Computed values

* reaction Ru(CH2CHCHCH2)(PhEt)(g) + 4 CH3OH(g) → Ru(s) + 3 CH3CH2CHCH2(g) + 4 HCHO(g), PhEt: ethylbenzene: rev-vdW-DF2 (remark: this method missed its lab check, putting depositions too far uphill) electronic reaction energy ΔEr 1.98 eV, Gibbs reaction energy at 200 °C, all gases at 1 bar each -0.21 eV, Gibbs reaction energy at 300 °C, all gases at 1 bar each -0.59 eV, Gibbs reaction energy at 400 °C, all gases at 1 bar each -0.97 eV
* reaction ScCp2Cl(g) + 12 Al(CH3)2Cl(g) → Al3Sc(s) + 2 AlCp(g) + 6 Al(CH3)Cl2(g) + AlCl(g) + 18 CH3(g): rev-vdW-DF2 (remark: this method missed its lab check, putting depositions too far uphill) electronic reaction energy ΔEr 37.61 eV, Gibbs reaction energy at 200 °C, all gases at 1 bar each 27.31 eV, Gibbs reaction energy at 300 °C, all gases at 1 bar each 25.52 eV, Gibbs reaction energy at 400 °C, all gases at 1 bar each 23.74 eV
* Mo deposition via MoF₆(g) + 3/4 Si₂H₆(g) → Mo(s) + 3/2 SiF₄(g) + 9/4 H₂(g): r2SCAN+rVV10//rev-vdW-DF2 (remark: this method missed its lab check, putting depositions too far uphill) electronic reaction energy ΔEr -6.85 eV, Gibbs reaction energy at 200 °C, all gases at 1 bar each -7.89 eV, Gibbs reaction energy at 300 °C, all gases at 1 bar each -8.09 eV, Gibbs reaction energy at 400 °C, all gases at 1 bar each -8.30 eV
* reaction 2 MoOCl4(g) + 7/6 Si3H8(g) → MoSi2(s) + MoO2Cl2(g) + 3/2 SiCl4(g) + 14/3 H2(g): rev-vdW-DF2 (remark: this method missed its lab check, putting depositions too far uphill) electronic reaction energy ΔEr -5.65 eV, Gibbs reaction energy at 200 °C, all gases at 1 bar each -7.61 eV, Gibbs reaction energy at 300 °C, all gases at 1 bar each -7.98 eV, Gibbs reaction energy at 400 °C, all gases at 1 bar each -8.35 eV